* WSi2 (I4/mmm), jump of one host Si atom into a neighboring Si vacancy, 2.63 Å jump with fractional vector -0.5, -0.5, -0.17: PBEsol (remark: not checked against measurements) energy barrier 0.67 eV